{"formula": "Ga10AlInP10As2", "sg": "P1", "case": "Ge substituting for P (site 9 of 10), 1 in 10", "xc": "PBE+D3", "remark": "doubtful: it includes the strain energy of another functional's geometry", "substitution energy E_sub [eV]": 1.23}
{"formula": "ZnS", "sg": "#136", "case": "(001)-oriented surface, film 15.2 angstroms in thickness", "xc": "HSE06@PBE", "E_vac − E_VBM [eV]": 6.85, "lab value": "ZnS (phase not stated): ionisation energy = 7.5 eV (photothreshold)"}
{"formula": "Zn5Ni5Ca2", "sg": "#164", "xc": "MACE-MPA-0 (machine-learned potential)", "Voigt–Reuss–Hill shear modulus [GPa]": 42.68, "polycrystalline Young's modulus (Hill) [GPa]": 109.5, "second-order elastic constant C11 [GPa]": 133.6, "second-order elastic constant C12 [GPa]": 55.47, "second-order elastic constant C13 [GPa]": 55.16, "second-order elastic constant C33 [GPa]": 161.6}
{"formula": "Al2Ga3As2Sb3", "sg": "#8", "xc": "PBEsol", "hole effective mass (harmonic mean over directions) [m₀]": 0.080, "Voigt–Reuss–Hill shear modulus [GPa]": 33.93, "polycrystalline Young's modulus (Hill) [GPa]": 85.38}
{"formula": "Ga3Al2As5", "sg": "Imm2", "case": "(100) surface, 4.1 Å film", "xc": "HSE06@PBE", "E_vac − E_VBM [eV]": 5.82}
{"formula": "Al2SeS", "case": "Cd substituting for Al (next to 1 Al and 3 S) in a sheet, 12.5% Cd", "xc": "RPBE", "remark": "doubtful", "E_vac − E_VBM [eV]": 6.00}
{"formula": "bct Si", "sg": "#139", "xc": "r2SCAN+rVV10", "Voigt–Reuss–Hill shear modulus [GPa]": 49.80, "polycrystalline Young's modulus (Hill) [GPa]": 126.2, "second-order elastic constant C11 [GPa]": 152.2, "second-order elastic constant C12 [GPa]": 61.18, "second-order elastic constant C13 [GPa]": 46.48, "second-order elastic constant C33 [GPa]": 201.8, "lab value": "Si (Fd-3m): shear modulus = 65.97 GPa (298 K), Young's modulus = 165 GPa (single crystal, whisker)"}
{"formula": "RuSeTe", "sg": "Pmn21", "xc": "PBE", "calculated band gap [eV]": 0.44}
{"formula": "NiSi", "sg": "#59", "case": "(010)-oriented surface, film 4.9 angstroms in thickness", "xc": "AM05", "surface energy [J/m^2]": 2.19}
{"formula": "GeBiTe2", "sg": "P2/m", "case": "(110) surface, 12.3 Å film", "xc": "PBEsol", "surface energy [J/m^2]": 0.10}
{"formula": "NbBiO4", "sg": "#141", "xc": "LAK", "E_form [eV per atom]": -2.21}
{"formula": "ordered Ge0.1Si0.9", "sg": "#160", "case": "Si-site P (PSi) (site 4 of 9), 1 in every 27 substituted", "xc": "r2SCAN", "remark": "doubtful: it includes the strain energy of another functional's geometry", "substitution energy E_sub [eV]": 0.40}